With r2SCAN with semicore states, we obtain for an O atom (bonded to 2 Ga and 1 Zn at 1.82 to 1.93 Å) (the higher in coupling of 2 such) in a-InGaZnO (In:Ga:Zn = 1:2:1) (pristine, quenched model 7) (remark: such values missed their lab check; a learned potential made the glass) a quadrupole coupling C_Q of ¹⁷O of 5.45 MHz. With r²SCAN, we obtain for an O atom (bonded to 2 In and 2 Ga; 2.17 Å from the defect) at an O vacancy (charge +2; the missing O was bonded to 1 In and 2 Ga; nearest metals Ga at 2.1 Å, Ga at 2.2 Å, In at 2.3 Å, Ga at 3.2 Å and In at 3.5 Å) in amorphous indium-gallium oxide (2:1 In:Ga) (remark: such values missed their lab check; a learned potential made the glass) a quadrupole coupling C_Q of ¹⁷O of -2.32 MHz and a field-gradient asymmetry η of 0.77. Calculations on an O atom (bonded to 3 In and 1 Ga at 1.89 to 2.59 Å) in amorphous In-Ga oxide (In:Ga = 1:1) (defect-free, quenched sample 5) with LAK on r2SCAN geometries (remark: such values missed their lab check; a learned potential made the glass) yield a quadrupole coupling C_Q of ¹⁷O of -3.19 MHz. With LAK on r2SCAN geometries, we obtain for an O atom (bonded to 2 In and 1 Ga at 1.81 to 2.22 Å) in a-InGaZnO (In:Ga:Zn = 4:1:1) (pristine, quenched model 5) (remark: such values missed their lab check; a learned potential made the glass) a quadrupole coupling C_Q of ¹⁷O of 4.15 MHz. Calculations on an O atom (bonded to 4 Zn at 1.86 to 2.08 Å) in amorphous gallium-zinc oxide (1:5 Ga:Zn) (pristine, quenched model 4) with LAK on r2SCAN geometries (remark: such values missed their lab check; a learned potential made the glass) yield a quadrupole coupling C_Q of ¹⁷O of 2.61 MHz. Calculations on an O atom (bonded to 1 In and 2 Ga at 1.83 to 2.14 Å) (the lower in coupling of 2 such) in amorphous indium-gallium oxide (1:5 In:Ga) (pristine, quenched model 5) with LAK on r2SCAN geometries (remark: such values missed their lab check; a learned potential made the glass) yield a quadrupole coupling C_Q of ¹⁷O of 3.82 MHz. Calculations on an O atom (bonded to 3 In; 3.52 Å from the defect) at an O vacancy (charge 0; the missing O was bonded to 3 In and 1 Ga; nearest metals Ga at 1.7 Å, In at 1.9 Å, In at 2.4 Å, In at 2.9 Å and In at 3.5 Å) in a-InGaZnO (In:Ga:Zn = 10:1:1) with HSE06 on r2SCAN geometries (remark: such values missed their lab check; a learned potential made the glass) yield a quadrupole coupling C_Q of ¹⁷O of 5.52 MHz. Calculations on an O atom (bonded to 1 In and 2 Ga; 2.91 Å from the defect) at an O vacancy (charge 0; the missing O was bonded to 3 Ga; nearest metals Ga at 1.6 Å, Ga at 1.7 Å, Ga at 2.3 Å, Ga at 2.9 Å and Ga at 3.1 Å) in amorphous indium-gallium oxide (1:2 In:Ga) with HSE06 on r2SCAN geometries (remark: such values missed their lab check; a learned potential made the glass) yield a quadrupole coupling C_Q of ¹⁷O of 6.13 MHz. With r²SCAN, we obtain for an O atom (bonded to 3 Ga; 3.37 Å from the defect) at an O vacancy with one H 2.1 Å away (charge -1; as H on metal; the missing O was bonded to 3 Ga; the metals nearest to the vacant site are Ga at 1.4 Å, Ga at 1.6 Å, Ga at 2.2 Å, Ga at 3.2 Å and Ga at 3.6 Å) in amorphous Ga2O3 (remark: such values missed their lab check; a learned potential made the glass; metals trap two of the electrons) a quadrupole coupling C_Q of ¹⁷O of 6.14 MHz and a field-gradient asymmetry η of 0.68. Calculations on an O atom (bonded to 2 Ga and 1 Zn; 2.79 Å from the defect) at interstitial H (charge +1; as a hydroxyl; nearest metals Ga at 2.3 Å, Zn at 2.4 Å, Ga at 2.5 Å, Ga at 2.5 Å and Zn at 2.6 Å) in amorphous gallium-zinc oxide (2:1 Ga:Zn) with HSE06 on r2SCAN geometries (remark: such values missed their lab check; a learned potential made the glass) yield a quadrupole coupling C_Q of ¹⁷O of 5.22 MHz. Calculations on an O atom (bonded to 2 In and 2 Zn; 3.37 Å from the defect) at an O vacancy (charge +2; the missing O was bonded to 1 In and 2 Zn; nearest metals Zn at 2.0 Å, In at 2.1 Å, Zn at 2.4 Å, Zn at 3.4 Å and Zn at 3.4 Å) in amorphous In-Zn oxide (In:Zn = 1:1) with LAK on r2SCAN geometries (remark: such values missed their lab check; a learned potential made the glass; includes a lasting rearrangement of the glass) yield a quadrupole coupling C_Q of ¹⁷O of -2.18 MHz. Calculations on an O atom (bonded to 1 In, 1 Ga and 1 Zn; 2.62 Å from the defect) at an O vacancy with one H 4.1 Å away (charge -1; as H on metal; the missing O was bonded to 2 Ga and 1 Zn; the metals nearest to the vacant site are In at 2.0 Å, In at 2.1 Å, In at 2.4 Å, Ga at 2.8 Å and Ga at 3.5 Å) in a-InGaZnO₄ with HSE06 on r2SCAN geometries (remark: such values missed their lab check; a learned potential made the glass; it may ionize in a larger cell; metals trap two of the electrons, and in HSE06 such forms are almost never as stable as charge +1) yield a quadrupole coupling C_Q of ¹⁷O of 6.35 MHz. With HSE06 on r2SCAN geometries, we obtain for an O atom (bonded to 3 In; 2.97 Å from the defect) at an O vacancy holding one H (charge +1; as H on metal; the missing O was bonded to 3 In and 1 Zn; nearest metals In at 1.8 Å, Zn at 2.0 Å, In at 2.2 Å, Ga at 3.5 Å and Zn at 3.7 Å) in a-InGaZnO (In:Ga:Zn = 2:1:2) (remark: such values missed their lab check; a learned potential made the glass; includes a lasting rearrangement of the glass) a quadrupole coupling C_Q of ¹⁷O of 4.27 MHz. With LAK on r2SCAN geometries, we obtain for an O atom (bonded to 1 Ga and 2 Zn; 3.51 Å from the defect) at interstitial H (charge -1; as a hydroxyl; nearest metals Zn at 2.6 Å, Zn at 2.6 Å, Zn at 2.6 Å, Ga at 2.7 Å and Zn at 2.7 Å) in a-InGaZnO (In:Ga:Zn = 1:3:6) (remark: such values missed their lab check; a learned potential made the glass; metals trap two of the electrons, and in HSE06 such forms are almost never as stable as charge +1; includes a lasting rearrangement of the glass) a quadrupole coupling C_Q of ¹⁷O of -4.74 MHz. Calculations on an O atom (bonded to 3 Ga; 2.94 Å from the defect) at an O vacancy holding two H (charge 0; as two H on metals; the missing O was bonded to 2 Ga and 1 Zn; nearest metals Ga at 1.8 Å, Ga at 2.4 Å, Zn at 2.6 Å, Ga at 3.0 Å and Ga at 3.6 Å) in a-InGaZnO (In:Ga:Zn = 1:4:1) with r²SCAN (remark: such values missed their lab check; a learned potential made the glass; includes a lasting rearrangement of the glass) yield a quadrupole coupling C_Q of ¹⁷O of 4.82 MHz and a field-gradient asymmetry η of 0.48. Calculations on an O atom (bonded to 2 Ga; to 2 Ga and 1 Zn without the defect; 3.84 Å from the defect) at interstitial H (charge -1; as a hydroxyl; nearest metals Ga at 2.3 Å, Ga at 2.4 Å, Ga at 2.6 Å, Ga at 2.7 Å and Zn at 3.1 Å) in amorphous gallium-zinc oxide (5:1 Ga:Zn) with HSE06 on r2SCAN geometries (remark: such values missed their lab check; a learned potential made the glass; metals trap two of the electrons; the sign means little, as η is near 1) yield a quadrupole coupling C_Q of ¹⁷O of -4.82 MHz.